First-principles data

When potassium at the Σ5 (310)[001] symmetric tilt grain boundary in fcc gold (area per solute atom of 0.54 nm²) is calculated with DFT (PBEsol) (remark: only its sign in r2SCAN was checked against measurements), the Rice-Wang ΔW_sep per solute, most favorable free-surface site on either side of the fracture (< 0 embrittling) is -1.65 eV. When O interstitial at the Σ3 (112)[11̄0] symmetric tilt grain boundary in CsCl-type NiAl (area per solute atom of 0.80 nm²) is calculated with RPBE (remark: not checked against measurements), the Rice-Wang ΔW_sep per solute, most favorable free-surface site on either side of the fracture (< 0 embrittling) is -1.81 eV. When N at the coincidence interface of Cu(111) with bcc Ta(110) (one impurity atom per 0.78 nm², near-coincidence match of 14:10 surface cells, in-plane rotation 10.2°, misfit accommodated by straining the tantalum 3.1% and -2.7%) is calculated with DFT (PBEsol) (remark: the same calculation in r2SCAN missed its lab check; an idealized interface, with no sites tried inside the Ta; the conductor would break within itself first), the change in Griffith work of interfacial separation per solute atom (Rice-Wang, negative if embrittling), solute on the copper fracture surface is 3.75 eV. When interstitial H at the metastable form of the coincidence interface of C54 TiSi2(001) with N-terminated TiN(111) (area per solute 1.38 nm², commensurate at 7:19 surface cells, twist angle of 4.2°, in-plane strains of -3.1% and -3.6% in TiN, lattice axes labelled a < b < c) is calculated with RPBE (remark: the same calculation in r2SCAN missed its lab check; an idealized interface, with no sites tried inside the TiN; the clean interface may be only metastable; the fracture surfaces are metastable; the host has moments that may be an artifact; the conductor would break within itself first), the Δ(2γ_int) per solute atom in the Rice-Wang model, solute on the TiN fracture surface (negative = embrittling) is -1.32 eV. When Ta substituting for Al at the Σ3 (111)[1-10] symmetric tilt grain boundary in CsCl-type RhAl (one solute atom per 0.61 nm²) is calculated with RPBE (remark: not checked against measurements; the fracture surfaces are metastable), the Rice-Wang ΔW_sep per solute, most favorable free-surface site on either side of the fracture (< 0 embrittling) is -0.80 eV. When oxygen at the coincidence-lattice interface of molybdenum (110) with the nitrogen-terminated (0001) face of WC-type TaN (one impurity atom per 1.05 nm², near-coincidence match of 15:14 surface cells, in-plane rotation 0.4°, misfit accommodated by straining TaN 1.4% and -0.7%) is calculated with r2SCAN meta-GGA (remark: this method missed its lab check; an idealized interface, with no sites tried inside the TaN; the fracture surfaces are metastable; the host has moments that may be an artifact), the change in Griffith work of interfacial separation per solute atom (Rice-Wang, negative if embrittling), solute on the molybdenum fracture surface is -2.30 eV and the W_sep(segregated) − W_sep(clean), solute on the Mo free surface is -0.35 J/m^2. When C at the Σ9 (114)[1-10] symmetric tilt grain boundary in bcc Mo (one solute atom per 0.84 nm²) is calculated with DFT (PBEsol) (remark: only its sign in r2SCAN was checked against measurements), the Rice-Wang ΔW_sep per solute, most favorable free-surface site on either side of the fracture (< 0 embrittling) is 0.46 eV. We ran DFT (PBEsol) on manganese on W sites in the tetragonal WSi₂(110) / Ti-terminated TiN(111) coincidence interface (one impurity atom per 0.71 nm², near-coincidence match of 4:9 surface cells, in-plane rotation 0.2°, misfit accommodated by straining TiN 1.2% and 0.4%) (remark: the same calculation in r2SCAN missed its lab check; an idealized interface, with no sites tried inside the TiN; the conductor would break within itself first) and found that its Δ(2γ_int) per solute atom in the Rice-Wang model, solute on the WSi₂ fracture surface (negative = embrittling) is -0.38 eV. When Si-site S at the (011) twin boundary in NiSi (MnP structure type) (area per solute atom of 0.66 nm²) is calculated with RPBE (remark: not checked against measurements), the Rice-Wang ΔW_sep per solute, most favorable free-surface site on either side of the fracture (< 0 embrittling) is -1.72 eV. When carbon segregated at the Cu(001)∥TiN(001) coincidence interface (one impurity atom per 0.83 nm², near-coincidence match of 13:9 surface cells, in-plane rotation 33.7°, misfit accommodated by straining TiN 1.5% and 1.5%) is calculated with r2SCAN meta-GGA (remark: this method missed its lab check; an idealized interface, with no sites tried inside the TiN), the Δ(2γ_int) per solute atom in the Rice-Wang model, solute on the TiN fracture surface (negative = embrittling) is 0.96 eV and the ΔW_sep (solute on the TiN fracture surface) is 0.19 J/m^2. When CoAl(110) / cubic 3C-SiC(111) (Si-terminated) coincidence interface containing interstitial H (one impurity atom per 0.90 nm², near-coincidence match of 8:11 surface cells, in-plane rotation 12.4°, misfit accommodated by straining SiC 3.1% and -3.3%) is calculated with r2SCAN meta-GGA (remark: this method missed its lab check; an idealized interface, with no sites tried inside the SiC; the host has moments that may be an artifact; may not be fully relaxed; the interface was relaxed in a higher electronic state; includes a transfer of charge that parted faces wouldn't have), the Δ(2γ_int) per solute atom in the Rice-Wang model, solute on the SiC fracture surface (negative = embrittling) is -1.41 eV and the ΔW_sep (solute on the SiC fracture surface) is -0.25 J/m^2. When Mn at the Ir/β-Si₃N₄ coincidence phase boundary, (111) plane of Ir against (0001) plane of β-Si₃N₄ (one impurity atom per 1.60 nm², near-coincidence match of 25:3 surface cells, in-plane rotation 30°, misfit accommodated by straining Si₃N₄ 3.2% and 3.2%) is calculated with RPBE (remark: the same calculation in r2SCAN missed its lab check; an idealized interface, with no sites tried inside the Si3N4), the change in Griffith work of interfacial separation per solute atom (Rice-Wang, negative if embrittling), solute on the iridium fracture surface is 0.13 eV. We ran DFT (PBEsol) on Hf at the Σ5 (310)[001] symmetric tilt grain boundary in fcc Cu (one solute atom per 0.81 nm²) (remark: only its sign in r2SCAN was checked against measurements) and found that its Rice-Wang change in work of separation per solute atom, solute left in its as-cleaved position (negative if embrittling) is 1.52 eV. We ran RPBE on interstitial N at the Σ3 (111)[1-10] symmetric tilt grain boundary in CsCl-type IrAl (one solute atom per 0.62 nm²) (remark: not checked against measurements; the fracture surfaces are metastable) and found that its Rice-Wang ΔW_sep per solute, most favorable free-surface site on either side of the fracture (< 0 embrittling) is -0.44 eV. We ran r2SCAN meta-GGA on substitutional Cl on Ni sites at the NiAl(110)/TaN(0001) interface (WC-type TaN, Ta-terminated) (one impurity atom per 1.51 nm², near-coincidence match of 13:20 surface cells, in-plane rotation 16.1°, misfit accommodated by straining TaN 1.5% and -0.6%) (remark: this method missed its lab check; an idealized interface, with no sites tried inside the TaN; the host has moments that may be an artifact; the conductor would break within itself first) and found that its Δ(2γ_int) per solute atom in the Rice-Wang model, solute on the NiAl fracture surface (negative = embrittling) is -3.47 eV and its ΔW_sep (solute on the NiAl fracture surface) is -0.37 J/m^2. We ran RPBE on interstitial C at the coincidence interface of C54 TiSi2(001) with bcc Ta(110) (1.18 nm²/solute atom, surface cells 6:15, twist θ = 10.7°, ε(Ta) = 1.6% and 0.2%, a < b < c) (remark: the same calculation in r2SCAN missed its lab check; an idealized interface, with no sites tried inside the Ta; the conductor would break within itself first) and found that its Δ(2γ_int) per solute atom in the Rice-Wang model, solute on the TiSi₂ fracture surface (negative = embrittling) is 0.95 eV. When Al at the symmetric [12̄10] tilt grain boundary with (202̄1) boundary plane in hcp Ru (area per solute atom of 0.72 nm²) is calculated with DFT (PBEsol) (remark: only its sign in r2SCAN was checked against measurements), the Rice-Wang ΔW_sep per solute, most favorable free-surface site on either side of the fracture (< 0 embrittling) is -0.67 eV. When F_i at the Al₃Sc(111)/TiN(111) CSL interface (Ti-terminated TiN) (one impurity atom per 0.87 nm², near-coincidence match of 1:4 surface cells, in-plane rotation 0°, misfit accommodated by straining TiN -3.4% and -3.4%) is calculated with DFT (PBEsol) (remark: the same calculation in r2SCAN missed its lab check; an idealized interface, with no sites tried inside the TiN; the conductor would break within itself first), the Δ(2γ_int) per solute atom in the Rice-Wang model, solute on the Al₃Sc fracture surface (negative = embrittling) is -1.92 eV. When H interstitial at the Σ5 (310)[001] symmetric tilt grain boundary in CsCl-type RuAl (area per solute atom of 0.84 nm²) is calculated with RPBE (remark: not checked against measurements), the Rice-Wang ΔW_sep per solute, most favorable free-surface site on either side of the fracture (< 0 embrittling) is -0.61 eV. When Mn-for-Al substitution at the (101)[010] symmetric tilt grain boundary in the θ phase CuAl₂ (area per solute atom of 0.92 nm²) is calculated with DFT (PBEsol) (remark: not checked against measurements; a lower structure of the clean boundary exists), the Rice-Wang ΔW_sep per solute, most favorable free-surface site on either side of the fracture (< 0 embrittling) is 0.07 eV. We ran RPBE on C in an interstitial site at the commensurate B20 CoSi(001)/TiN(111) interface with Ti termination on the TiN side (one impurity atom per 1.15 nm², near-coincidence match of 6:15 surface cells, in-plane rotation 0°, misfit accommodated by straining TiN 1.5% and -2.4%) (remark: the same calculation in r2SCAN missed its lab check; an idealized interface, with no sites tried inside the TiN; the interface was relaxed in a higher electronic state; the conductor would break within itself first) and found that its Δ(2γ_int) per solute atom in the Rice-Wang model, solute on the TiN fracture surface (negative = embrittling) is -0.43 eV. When interstitial O at the coincidence interface of Al3Sc(111) with two sheets of graphene (1 solute per 0.87 nm², 3:16 surface-cell coincidence, twist 30°, graphene strain 1.8% and 1.8%) is calculated with rev-vdW-DF2 (remark: the same calculation in r2SCAN missed its lab check; an idealized interface, with no sites tried inside the graphene), the Rice-Wang strengthening potency per solute atom for solute remaining on graphene after fracture (negative for an embrittler) is 5.35 eV. We ran DFT (PBEsol) on interfacial F in the Rh(111)/N-TiN(111) coincidence interface (N-terminated TiN) (one impurity atom per 1.00 nm², near-coincidence match of 16:13 surface cells, in-plane rotation 13.9°, misfit accommodated by straining TiN -0.4% and -0.4%) (remark: the same calculation in r2SCAN missed its lab check; an idealized interface, with no sites tried inside the TiN; a lower, rearranged form isn't counted) and found that its Δ(2γ_int) per solute atom in the Rice-Wang model, solute on the TiN fracture surface (negative = embrittling) is -3.20 eV. We ran r2SCAN meta-GGA on interstitial F at the Σ3 (112)[1-10] symmetric tilt grain boundary in fluorite CoSi2 (area per solute atom of 1.04 nm²) (remark: not checked against measurements; the fracture surfaces are metastable) and found that its Rice-Wang ΔW_sep per solute, most favorable free-surface site on either side of the fracture (< 0 embrittling) is -2.41 eV, its Δ(2γ_int), solute at its most stable site on either fracture surface is -0.37 J/m^2 and its surface segregation energy from an interstitial site in bulk CoSi₂, solute at its most stable site on either fracture surface (negative if bound) is -4.97 eV. When Co at the coincidence interface of Rh(111) with cubic (3C) SiC(111) terminated by Si (one impurity atom per 0.75 nm², near-coincidence match of 4:3 surface cells, in-plane rotation 30°, misfit accommodated by straining SiC 0.7% and 0.7%) is calculated with DFT (PBEsol) (remark: the same calculation in r2SCAN missed its lab check; an idealized interface, with no sites tried inside the SiC; the conductor would break within itself first), the change in Griffith work of interfacial separation per solute atom (Rice-Wang, negative if embrittling), solute on the rhodium fracture surface is -0.19 eV. When S on the Mo site at the (103)[010] symmetric tilt grain boundary in C11b MoSi₂ (area per solute atom of 0.99 nm²) is calculated with RPBE (remark: not checked against measurements), the Rice-Wang ΔW_sep per solute, most favorable free-surface site on either side of the fracture (< 0 embrittling) is -4.92 eV. When manganese at the coincidence-lattice interface of copper (111) with the nitrogen-terminated (0001) face of WC-type TaN (one impurity atom per 0.66 nm², near-coincidence match of 4:3 surface cells, in-plane rotation 30°, misfit accommodated by straining TaN -0.6% and -0.6%) is calculated with RPBE (remark: the same calculation in r2SCAN missed its lab check; an idealized interface, with no sites tried inside the TaN; the fracture surfaces are metastable), the change in Griffith work of interfacial separation per solute atom (Rice-Wang, negative if embrittling), solute on the copper fracture surface is 0.93 eV. When Cl substituting for W at the coincidence interface of tetragonal WSi₂(110) with Ta-terminated WC-type TaN(0001) (one impurity atom per 0.71 nm², near-coincidence match of 4:9 surface cells, in-plane rotation 0.2°, misfit accommodated by straining TaN 3.1% and 2.3%) is calculated with RPBE (remark: the same calculation in r2SCAN missed its lab check; an idealized interface, with no sites tried inside the TaN; the conductor would break within itself first), the Δ(2γ_int) per solute atom in the Rice-Wang model, solute on the TaN fracture surface (negative = embrittling) is -4.85 eV. We ran RPBE on Cl substituting for Si at the coincidence interface of tetragonal MoSi2(110) with Ti(0001) (one impurity atom per 0.71 nm², near-coincidence match of 4:9 surface cells, in-plane rotation 0.1°, misfit accommodated by straining the titanium 2.8% and 2.5%) (remark: the same calculation in r2SCAN missed its lab check; an idealized interface, with no sites tried inside the Ti; a lower structure may exist; a lower, rearranged form isn't counted; the conductor would break within itself first) and found that its change in Griffith work of interfacial separation per solute atom (Rice-Wang, negative if embrittling), solute on the titanium fracture surface is -4.36 eV. We ran r2SCAN meta-GGA on Zr at the coincidence interface of Mo(110) with Al-terminated α-Al2O3(0001) (one solute atom per 0.77 nm², matched at 11:4 surface cells, rotated by 7.1°, Al2O3 strained by 2.4% and -3.9%) (remark: this method missed its lab check; an idealized interface, with no sites tried inside the Al2O3; the cell's two interfaces act on each other across the thin layer) and found that its change in Griffith work of interfacial separation per solute atom (Rice-Wang, negative if embrittling), solute on the molybdenum fracture surface is 0.96 eV and its W_sep(segregated) − W_sep(clean), solute on the Mo free surface is 0.20 J/m^2. We ran RPBE on interfacial H in the Mo(110)/N-TiN(111) coincidence interface (N-terminated TiN) (one impurity atom per 0.98 nm², near-coincidence match of 14:13 surface cells, in-plane rotation 0.8°, misfit accommodated by straining TiN 0.2% and -2.7%) (remark: the same calculation in r2SCAN missed its lab check; an idealized interface, with no sites tried inside the TiN; the fracture surfaces are metastable) and found that its Δ(2γ_int) per solute atom in the Rice-Wang model, solute on the TiN fracture surface (negative = embrittling) is -1.27 eV. We ran r2SCAN meta-GGA on substitutional Cl on Sc sites at the Al₃Sc(111)/TaN(0001) interface (WC-type TaN, Ta-terminated) (one impurity atom per 0.87 nm², near-coincidence match of 1:4 surface cells, in-plane rotation 0°, misfit accommodated by straining TaN -1.6% and -1.6%) (remark: this method missed its lab check; an idealized interface, with no sites tried inside the TaN; the host has moments that may be an artifact; the conductor would break within itself first) and found that its Δ(2γ_int) per solute atom in the Rice-Wang model, solute on the TaN fracture surface (negative = embrittling) is -3.10 eV and its ΔW_sep (solute on the TaN fracture surface) is -0.57 J/m^2.